Relaxed structures from a DFT study of C on Si's site at the Si core of the Frank partial of vacancy type in SiC (P63mc)

They can include metastable forms and reference structures, such as a clean host or a free molecule. Learned potentials proposed many of the starting structures, and made any amorphous part.

The defect in the dipole's cell (C361Si359, charge +2), relaxed in r2SCAN:
720
Lattice="15.9459 -19.0004 0.0069 16.0182 19.0004 0.1043 0 0 12.3107" pbc="T T T"
C 17.711 -11.626 0.036
C 15.941 -9.072 0.034
C 14.213 -6.495 0.034
Si 5.337 2.977 0.028
C 5.357 4.903 0.042
Si 21.262 -10.87 0.058
C 21.259 -8.986 0.058
Si 19.479 -8.426 0.054
Si 24.798 -8.039 0.066
C 19.496 -6.542 0.067
Si 15.999 -5.932 0.057
Si 21.252 -5.861 0.074
C 16.056 -4.063 0.085
C 21.291 -3.999 0.08
Si 12.586 -3.357 0.068
Si 17.82 -3.438 0.096
C 17.9 -1.566 0.132
C 12.739 -1.529 0.139
Si 16.164 -0.939 0.133
Si 21.405 -0.922 0.132
C 8.964 2.835 0.111
C 14.292 3.405 0.135
C 19.494 3.418 0.145
Si 10.734 3.74 0.128
Si 21.248 3.987 0.142
Si 16.035 4.057 0.134
C 10.679 5.594 0.105
Si 7.107 5.755 0.077
C 21.271 5.849 0.105
C 16.006 5.93 0.114
Si 12.456 6.374 0.108
Si 17.769 6.573 0.11
C 7.123 7.654 0.071
C 12.464 8.251 0.092
C 17.765 8.468 0.09
Si 10.658 8.683 0.085
Si 15.989 9.082 0.089
C 10.66 10.562 0.066
Si 11.043 -0.9 0.167
C 11.056 0.894 0.202
C 16.138 0.927 0.162
Si 14.404 1.545 0.161
Si 19.557 1.546 0.206
C 21.297 0.907 0.292
Si 9.254 1 0.274
C 8.037 -3.355 1.34
Si 7.993 -5.255 1.433
C 25.258 0.458 1.362
C 16.752 -16.743 1.522
C 13.222 -14.036 1.521
Si 15.016 -13.48 1.54
C 9.726 -11.104 1.52
Si 13.281 -10.825 1.543
C 7.946 -8.393 1.494
Si 11.522 -8.161 1.53
C 11.54 -6.281 1.535
C 6.176 -5.668 1.482
C 2.625 -2.886 1.475
Si 4.454 -2.294 1.463
C 4.406 -0.328 1.514
Si 0.739 0.334 1.493
Si 27.175 0.535 1.499
Si 2.616 2.905 1.538
C 18.597 -14.182 1.562
Si 20.378 -13.484 1.584
C 15.038 -11.566 1.557
C 20.394 -11.57 1.593
Si 18.599 -10.981 1.58
C 18.602 -9.089 1.588
C 13.272 -8.935 1.552
C 23.926 -8.748 1.606
Si 16.834 -8.453 1.578
Si 22.121 -8.301 1.604
C 16.859 -6.567 1.594
C 22.123 -6.437 1.613
Si 18.626 -5.935 1.608
Si 13.36 -5.845 1.573
Si 23.868 -5.712 1.605
C 18.674 -4.063 1.627
C 13.428 -3.996 1.606
C 23.845 -3.897 1.606
Si 15.213 -3.425 1.626
Si 20.427 -3.403 1.631
Si 9.859 -3.055 1.556
Si 25.479 -2.973 1.551
C 29.056 -2.93 1.554
Si 24.236 -1.103 1.551
C 30.863 -0.302 1.578
Si 6.136 0.412 1.579
C 6.288 2.355 1.566
C 27.355 2.521 1.582
Si 29.17 3.031 1.603
Si 8.026 3.311 1.639
Si 23.875 3.787 1.577
C 8.017 5.209 1.624
C 23.928 5.637 1.589
Si 25.746 5.997 1.609
Si 9.774 6.097 1.639
Si 15.123 6.539 1.649
Si 20.412 6.509 1.641
C 9.795 7.977 1.626
Si 7.981 8.378 1.611
C 15.117 8.427 1.631
C 20.415 8.394 1.622
Si 23.991 8.715 1.607
Si 13.324 8.948 1.628
Si 18.653 9.082 1.625
C 13.31 10.851 1.609
C 18.641 10.986 1.611
Si 11.501 11.317 1.594
Si 22.205 11.412 1.604
Si 16.856 11.639 1.609
C 11.474 13.247 1.57
C 16.84 13.565 1.595
Si 13.199 14.098 1.58
Si 18.637 14.181 1.592
Si 14.935 16.758 1.566
C 15.311 -1.56 1.668
C 20.523 -1.545 1.667
C 10.019 -1.219 1.723
Si 13.591 -0.927 1.679
Si 18.761 -0.939 1.674
C 13.58 0.917 1.703
C 18.709 0.926 1.731
Si 11.844 1.493 1.728
Si 16.973 1.561 1.703
C 11.672 3.306 1.673
C 16.896 3.438 1.676
C 22.088 3.357 1.687
Si 13.412 3.987 1.67
Si 18.643 4.056 1.679
C 13.365 5.836 1.65
C 18.637 5.933 1.652
C 8.82 -0.168 1.856
Si 22.172 1.513 1.877
C 7.452 -0.676 2.17
Si 7.218 -2.54 2.824
Si 24.475 1.276 2.841
C 14.022 -16.687 3.037
Si 8.855 -7.868 3.03
C 8.853 -5.971 2.994
Si 5.323 -4.942 3.019
C 5.365 -2.967 2.989
C 1.67 -0.313 3.034
Si 15.843 -16.086 3.06
C 15.898 -14.164 3.079
Si 17.69 -13.537 3.099
Si 12.372 -13.297 3.061
C 17.711 -11.626 3.114
C 12.38 -11.385 3.078
Si 15.936 -10.963 3.101
Si 21.261 -10.873 3.138
Si 10.634 -10.578 3.061
C 15.941 -9.072 3.111
C 21.255 -8.992 3.138
C 10.606 -8.688 3.064
Si 14.185 -8.371 3.097
Si 19.476 -8.428 3.132
Si 24.799 -8.038 3.146
C 14.213 -6.495 3.112
C 19.49 -6.545 3.147
C 24.8 -6.171 3.142
Si 15.999 -5.933 3.134
Si 10.685 -5.599 3.07
Si 26.514 -5.257 3.132
C 10.746 -3.734 3.1
Si 12.587 -3.357 3.146
Si 22.999 -3.315 3.139
C 26.485 -3.332 3.107
Si 28.138 -2.329 3.106
C 23.162 -1.419 3.113
C 28.045 -0.267 3.062
Si 3.475 0.337 3.056
Si 29.932 0.361 3.109
C 3.544 2.263 3.078
Si 5.337 2.978 3.106
C 24.692 3.093 3.102
Si 26.534 3.325 3.127
C 5.356 4.904 3.12
C 26.594 5.246 3.147
Si 23.07 6.323 3.14
C 7.124 7.653 3.149
C 23.073 8.199 3.144
C 10.663 10.569 3.142
C 21.305 10.851 3.146
Si 14.167 11.56 3.145
Si 19.54 11.593 3.147
C 14.134 13.503 3.127
C 19.535 13.523 3.133
Si 15.916 14.193 3.129
C 15.878 16.124 3.114
Si 17.703 16.756 3.12
Si 21.244 -5.864 3.153
C 16.057 -4.063 3.161
C 21.265 -4 3.17
Si 17.821 -3.439 3.172
C 17.902 -1.566 3.208
C 12.74 -1.529 3.217
Si 11.043 -0.901 3.245
Si 16.164 -0.939 3.21
Si 21.37 -0.913 3.222
C 16.137 0.927 3.238
Si 14.404 1.545 3.238
C 8.964 2.835 3.189
C 14.292 3.405 3.212
C 19.491 3.422 3.223
Si 10.734 3.74 3.205
Si 21.247 3.99 3.22
Si 16.034 4.057 3.211
C 10.679 5.594 3.183
Si 7.107 5.755 3.155
C 16.006 5.931 3.191
C 21.271 5.851 3.183
Si 12.456 6.375 3.185
Si 17.769 6.574 3.187
C 12.465 8.253 3.17
C 17.765 8.469 3.168
Si 10.66 8.687 3.161
Si 21.32 8.955 3.156
Si 15.988 9.083 3.167
C 15.969 10.989 3.15
C 11.056 0.894 3.28
Si 19.546 1.552 3.284
C 21.279 0.915 3.373
Si 9.253 1 3.351
C 8.037 -3.355 4.418
C 25.255 0.463 4.434
Si 7.993 -5.255 4.51
Si 4.451 -2.294 4.541
C 16.752 -16.742 4.6
C 18.597 -14.182 4.64
C 13.223 -14.035 4.599
Si 15.016 -13.48 4.618
C 15.038 -11.566 4.635
C 9.727 -11.103 4.597
Si 13.282 -10.824 4.621
C 13.272 -8.935 4.63
C 7.946 -8.394 4.571
Si 11.522 -8.161 4.608
C 11.541 -6.28 4.613
C 6.176 -5.668 4.56
Si 9.859 -3.055 4.634
C 2.619 -2.886 4.553
Si 24.232 -1.1 4.621
C 4.404 -0.328 4.591
Si 0.739 0.335 4.571
Si 27.174 0.534 4.576
C 6.288 2.355 4.643
Si 2.616 2.906 4.615
Si 20.378 -13.485 4.663
C 20.393 -11.572 4.672
Si 18.599 -10.982 4.658
C 18.601 -9.09 4.666
C 23.926 -8.749 4.684
Si 16.833 -8.453 4.657
Si 22.121 -8.301 4.681
C 16.856 -6.568 4.673
C 22.124 -6.437 4.689
Si 18.621 -5.936 4.687
Si 13.361 -5.845 4.651
Si 23.869 -5.709 4.681
C 18.663 -4.065 4.71
C 13.429 -3.996 4.684
C 23.851 -3.89 4.677
Si 15.215 -3.425 4.705
Si 20.41 -3.404 4.714
Si 25.497 -2.971 4.675
C 29.091 -2.927 4.659
C 15.314 -1.56 4.747
C 30.865 -0.3 4.657
Si 6.136 0.41 4.65
C 27.354 2.522 4.659
Si 29.17 3.031 4.681
Si 8.026 3.311 4.716
Si 23.873 3.798 4.661
Si 13.412 3.987 4.748
C 8.017 5.209 4.702
C 23.927 5.644 4.671
C 13.365 5.837 4.728
C 18.637 5.934 4.73
Si 25.747 6 4.687
Si 9.775 6.098 4.717
Si 15.124 6.538 4.727
Si 20.413 6.509 4.72
C 9.796 7.98 4.703
Si 7.982 8.378 4.689
C 15.119 8.425 4.709
C 20.415 8.394 4.7
Si 23.991 8.714 4.685
Si 13.326 8.946 4.706
Si 18.653 9.082 4.703
C 13.315 10.847 4.688
C 18.64 10.986 4.689
Si 11.507 11.307 4.683
Si 22.205 11.412 4.682
Si 16.853 11.64 4.687
C 11.487 13.224 4.672
C 16.835 13.566 4.673
Si 13.206 14.096 4.668
Si 18.634 14.181 4.67
Si 14.947 16.759 4.657
C 20.505 -1.545 4.754
C 10.018 -1.219 4.801
Si 13.593 -0.927 4.757
Si 18.751 -0.937 4.756
C 13.58 0.917 4.781
C 18.702 0.927 4.811
Si 11.845 1.493 4.806
Si 16.969 1.562 4.781
C 11.672 3.306 4.751
C 16.894 3.439 4.754
C 22.088 3.359 4.765
Si 18.642 4.057 4.757
C 8.819 -0.168 4.935
Si 22.167 1.514 4.951
C 7.45 -0.676 5.25
Si 7.217 -2.54 5.901
Si 24.474 1.274 5.921
C 14.022 -16.687 6.115
Si 15.843 -16.086 6.138
Si 12.371 -13.297 6.138
Si 10.634 -10.578 6.14
C 10.606 -8.688 6.142
Si 8.855 -7.868 6.108
C 8.853 -5.971 6.071
Si 10.685 -5.598 6.148
Si 5.323 -4.942 6.096
C 5.365 -2.968 6.066
C 1.67 -0.313 6.113
C 28.047 -0.267 6.141
Si 3.476 0.337 6.134
C 15.898 -14.164 6.157
Si 17.69 -13.537 6.177
C 17.711 -11.626 6.192
C 12.38 -11.386 6.156
Si 15.936 -10.963 6.179
Si 21.261 -10.873 6.215
C 15.941 -9.072 6.19
C 21.255 -8.992 6.216
Si 14.185 -8.371 6.176
Si 19.476 -8.429 6.21
Si 24.799 -8.039 6.223
C 14.213 -6.495 6.191
C 19.49 -6.545 6.224
C 24.801 -6.171 6.219
Si 15.999 -5.933 6.213
Si 21.244 -5.864 6.229
Si 26.514 -5.258 6.225
C 16.057 -4.063 6.242
C 21.265 -4 6.245
C 10.746 -3.734 6.178
Si 12.587 -3.357 6.223
Si 22.999 -3.315 6.213
C 26.485 -3.332 6.238
Si 28.139 -2.328 6.201
C 23.162 -1.419 6.189
Si 29.932 0.36 6.187
C 3.544 2.263 6.156
Si 5.337 2.977 6.184
C 24.692 3.09 6.181
Si 26.534 3.324 6.205
C 5.357 4.904 6.198
C 26.594 5.245 6.225
Si 7.107 5.755 6.233
Si 23.071 6.322 6.222
C 7.124 7.653 6.227
C 23.074 8.198 6.224
C 12.465 8.253 6.248
C 17.765 8.469 6.246
Si 10.66 8.687 6.242
Si 21.32 8.955 6.235
Si 15.988 9.083 6.245
C 10.663 10.569 6.228
C 21.305 10.851 6.223
C 15.969 10.989 6.229
Si 14.167 11.56 6.226
Si 19.54 11.592 6.224
C 14.134 13.503 6.214
C 19.535 13.523 6.21
Si 15.916 14.193 6.212
C 15.878 16.124 6.204
Si 17.703 16.756 6.203
Si 17.821 -3.439 6.256
C 17.902 -1.566 6.293
C 12.74 -1.529 6.295
Si 11.043 -0.901 6.322
Si 16.165 -0.939 6.291
Si 21.37 -0.913 6.3
C 16.137 0.927 6.318
Si 14.404 1.545 6.317
C 8.964 2.836 6.267
C 14.291 3.405 6.29
C 19.491 3.422 6.301
Si 10.734 3.74 6.283
Si 21.248 3.988 6.3
Si 16.034 4.057 6.29
C 10.679 5.594 6.26
C 21.272 5.85 6.262
C 16.006 5.931 6.269
Si 12.457 6.375 6.263
Si 17.768 6.574 6.266
C 11.056 0.894 6.357
C 21.276 0.914 6.448
Si 9.254 1 6.429
Si 19.544 1.551 6.361
C 8.037 -3.355 7.495
C 25.263 0.454 7.506
C 7.946 -8.394 7.649
C 6.176 -5.668 7.637
Si 7.993 -5.255 7.588
C 2.625 -2.886 7.631
Si 4.454 -2.294 7.618
Si 0.739 0.334 7.649
C 16.752 -16.742 7.678
C 18.597 -14.182 7.718
C 13.222 -14.036 7.676
Si 15.015 -13.481 7.696
Si 20.379 -13.484 7.741
C 15.037 -11.566 7.713
C 9.726 -11.105 7.675
Si 18.599 -10.981 7.736
Si 13.281 -10.825 7.699
C 18.602 -9.089 7.745
C 13.272 -8.935 7.708
Si 16.834 -8.453 7.735
Si 11.522 -8.161 7.686
C 11.54 -6.281 7.691
Si 13.36 -5.845 7.729
C 23.844 -3.899 7.747
Si 9.859 -3.055 7.712
Si 24.236 -1.106 7.692
C 4.406 -0.328 7.669
C 30.863 -0.302 7.736
Si 6.137 0.41 7.728
Si 27.177 0.534 7.654
C 6.288 2.355 7.721
C 27.355 2.521 7.737
Si 2.616 2.906 7.693
Si 23.875 3.782 7.745
Si 18.637 14.181 7.748
Si 14.936 16.758 7.748
C 20.394 -11.57 7.751
C 23.926 -8.748 7.763
Si 22.121 -8.301 7.758
C 16.859 -6.567 7.752
C 22.123 -6.438 7.765
Si 18.626 -5.935 7.766
Si 23.868 -5.714 7.756
C 18.674 -4.063 7.792
C 13.428 -3.996 7.762
Si 15.213 -3.425 7.783
Si 20.427 -3.404 7.798
Si 25.478 -2.973 7.797
C 29.057 -2.93 7.764
C 15.311 -1.56 7.825
C 20.524 -1.545 7.841
Si 13.591 -0.927 7.835
Si 18.762 -0.938 7.839
Si 29.17 3.031 7.759
Si 8.026 3.311 7.794
C 11.672 3.306 7.828
C 16.895 3.437 7.832
C 22.09 3.352 7.844
Si 13.412 3.986 7.826
Si 18.643 4.055 7.835
C 8.017 5.209 7.78
C 23.928 5.633 7.753
C 13.365 5.836 7.805
C 18.637 5.933 7.808
Si 25.746 5.996 7.766
Si 9.774 6.097 7.794
Si 15.123 6.539 7.805
Si 20.412 6.508 7.798
C 9.795 7.977 7.781
Si 7.982 8.378 7.766
C 15.117 8.427 7.787
C 20.415 8.393 7.778
Si 23.991 8.715 7.763
Si 13.324 8.948 7.784
Si 18.653 9.082 7.781
C 13.31 10.851 7.768
C 18.642 10.985 7.766
Si 11.501 11.317 7.772
Si 22.205 11.412 7.759
Si 16.856 11.639 7.765
C 11.475 13.247 7.775
C 16.84 13.565 7.751
Si 13.199 14.098 7.755
C 10.018 -1.219 7.879
C 13.58 0.917 7.859
C 18.706 0.925 7.89
Si 11.844 1.493 7.884
Si 16.971 1.561 7.86
C 8.82 -0.168 8.012
Si 22.171 1.506 8.025
C 7.451 -0.676 8.327
Si 7.218 -2.54 8.979
Si 24.481 1.227 9.01
C 8.853 -5.971 9.149
C 5.366 -2.967 9.144
C 14.022 -16.687 9.193
Si 15.843 -16.085 9.215
C 15.898 -14.164 9.235
Si 12.369 -13.3 9.216
C 12.379 -11.388 9.233
Si 10.633 -10.579 9.217
C 10.605 -8.688 9.219
Si 8.855 -7.868 9.186
Si 10.684 -5.599 9.225
Si 5.324 -4.942 9.174
C 1.672 -0.313 9.19
C 28.05 -0.259 9.222
Si 3.477 0.337 9.211
C 3.544 2.264 9.233
Si 17.69 -13.537 9.255
C 17.711 -11.626 9.27
Si 15.935 -10.963 9.257
Si 21.262 -10.87 9.295
C 15.941 -9.072 9.267
C 21.258 -8.986 9.297
Si 14.185 -8.371 9.253
Si 19.479 -8.427 9.289
Si 24.798 -8.039 9.304
C 14.213 -6.495 9.268
C 19.496 -6.543 9.304
C 24.797 -6.172 9.298
Si 15.999 -5.932 9.291
Si 21.252 -5.862 9.308
Si 26.488 -5.233 9.332
C 16.056 -4.063 9.319
C 21.29 -4 9.335
C 10.745 -3.734 9.255
Si 12.586 -3.357 9.301
Si 17.821 -3.438 9.332
Si 23.031 -3.322 9.293
Si 28.087 -2.319 9.315
C 23.212 -1.444 9.287
Si 29.933 0.36 9.265
C 8.964 2.835 9.344
Si 5.337 2.977 9.261
C 24.692 3.057 9.27
Si 26.533 3.316 9.284
C 5.357 4.903 9.275
C 26.591 5.239 9.302
C 10.679 5.594 9.338
Si 7.107 5.755 9.31
C 21.272 5.848 9.339
C 16.006 5.93 9.346
Si 23.071 6.321 9.299
Si 12.456 6.374 9.341
Si 17.769 6.573 9.343
C 7.123 7.653 9.304
C 23.073 8.198 9.301
C 12.464 8.251 9.325
C 17.765 8.468 9.324
Si 10.658 8.683 9.318
Si 21.32 8.955 9.312
Si 15.989 9.082 9.323
C 10.66 10.562 9.304
C 21.305 10.85 9.301
C 15.972 10.987 9.307
Si 14.171 11.558 9.303
Si 19.54 11.592 9.302
C 14.142 13.5 9.289
C 19.536 13.522 9.288
Si 15.921 14.191 9.288
C 15.889 16.123 9.278
Si 17.709 16.756 9.278
C 17.901 -1.566 9.369
C 12.739 -1.529 9.373
Si 11.042 -0.9 9.4
Si 16.164 -0.939 9.368
Si 21.405 -0.924 9.39
C 11.056 0.894 9.435
C 16.138 0.927 9.396
Si 14.404 1.545 9.394
Si 19.553 1.546 9.439
C 14.292 3.405 9.368
C 19.493 3.418 9.378
Si 10.734 3.74 9.36
Si 21.249 3.986 9.377
Si 16.035 4.057 9.367
C 26.332 -3.287 9.473
C 21.29 0.905 9.527
Si 9.254 1 9.507
C 8.037 -3.355 10.573
C 25.29 0.354 10.595
C 7.946 -8.394 10.727
C 6.177 -5.668 10.715
Si 7.993 -5.255 10.665
C 2.626 -2.886 10.709
Si 4.455 -2.294 10.696
C 4.407 -0.327 10.746
Si 0.74 0.335 10.727
Si 27.186 0.532 10.734
C 16.753 -16.742 10.755
C 18.597 -14.181 10.795
C 13.221 -14.037 10.754
Si 15.015 -13.481 10.773
Si 20.379 -13.484 10.818
C 15.037 -11.567 10.79
C 20.394 -11.57 10.827
C 9.726 -11.106 10.753
Si 18.599 -10.981 10.813
Si 13.28 -10.826 10.776
C 18.602 -9.088 10.822
C 13.271 -8.936 10.785
C 23.927 -8.75 10.84
Si 16.834 -8.453 10.812
Si 22.13 -8.289 10.836
Si 11.522 -8.162 10.763
C 16.859 -6.567 10.828
C 22.144 -6.412 10.844
C 11.54 -6.281 10.768
Si 18.625 -5.934 10.842
Si 13.36 -5.845 10.806
Si 23.901 -5.676 10.836
C 13.428 -3.996 10.839
C 23.996 -3.815 10.83
Si 9.859 -3.055 10.789
C 25.415 -2.984 10.826
C 29.091 -2.929 10.814
Si 24.358 -1.293 10.775
C 30.866 -0.301 10.812
Si 6.138 0.41 10.805
C 6.288 2.354 10.798
C 27.354 2.518 10.815
Si 2.617 2.906 10.771
Si 29.169 3.03 10.836
Si 23.874 3.785 10.818
C 23.928 5.635 10.827
Si 25.745 5.995 10.843
Si 7.981 8.377 10.844
Si 23.991 8.714 10.84
C 13.316 10.843 10.844
C 18.642 10.985 10.844
Si 11.507 11.303 10.838
Si 22.205 11.412 10.837
Si 16.856 11.638 10.842
C 11.491 13.213 10.828
C 16.842 13.564 10.828
Si 13.206 14.092 10.823
Si 18.639 14.181 10.825
Si 14.948 16.759 10.813
C 18.671 -4.063 10.865
Si 15.213 -3.425 10.86
Si 20.422 -3.405 10.87
C 15.311 -1.56 10.902
C 20.519 -1.548 10.91
Si 13.591 -0.927 10.912
Si 18.76 -0.938 10.912
C 13.58 0.917 10.936
Si 16.973 1.561 10.937
Si 8.026 3.311 10.871
C 11.672 3.306 10.906
C 16.896 3.437 10.909
C 22.09 3.353 10.921
Si 13.412 3.986 10.903
Si 18.644 4.054 10.912
C 8.017 5.209 10.857
C 13.365 5.836 10.883
C 18.637 5.932 10.886
Si 9.774 6.096 10.872
Si 15.124 6.537 10.882
Si 20.413 6.508 10.875
C 9.794 7.976 10.859
C 15.119 8.424 10.865
C 20.415 8.393 10.855
Si 13.327 8.944 10.861
Si 18.654 9.081 10.859
C 10.018 -1.219 10.956
C 18.71 0.925 10.967
Si 11.844 1.493 10.961
C 8.82 -0.168 11.089
Si 22.183 1.507 11.1
C 7.451 -0.676 11.404
Si 7.218 -2.54 12.056
Si 24.483 1.225 12.056
C 8.853 -5.971 12.227
C 26.331 -3.285 12.178
C 5.366 -2.967 12.222
C 14.022 -16.687 12.27
Si 15.842 -16.086 12.293
C 15.898 -14.164 12.312
Si 17.69 -13.537 12.332
Si 12.369 -13.3 12.294
C 12.379 -11.388 12.311
Si 15.935 -10.963 12.334
Si 10.633 -10.579 12.294
C 10.605 -8.688 12.297
Si 14.185 -8.371 12.33
Si 8.855 -7.868 12.263
Si 10.684 -5.599 12.303
Si 26.487 -5.232 12.335
Si 5.324 -4.942 12.252
C 10.745 -3.734 12.333
Si 28.085 -2.319 12.302
C 23.215 -1.438 12.326
C 1.672 -0.313 12.268
C 28.048 -0.26 12.292
Si 3.477 0.337 12.289
Si 29.932 0.36 12.342
C 3.544 2.264 12.311
C 24.694 3.06 12.327
C 24.797 -6.171 12.374
Si 23.034 -3.319 12.367
Si 26.532 3.317 12.359
C 26.591 5.24 12.38
Si 23.07 6.322 12.374
C 23.073 8.199 12.378
Si 21.32 8.955 12.389
C 21.305 10.851 12.379
C 15.972 10.987 12.384
Si 14.171 11.558 12.378
Si 19.54 11.592 12.38
C 14.142 13.5 12.363
C 19.536 13.522 12.366
Si 15.921 14.191 12.364
C 15.888 16.123 12.351
Si 17.709 16.756 12.356
